Calculated properties

crystal; space group; theory; atomic volume [A^3/atom]
tetragonal Pb2Al4PtSc2; I4/mmm, no. 139; PBEsol; 20.1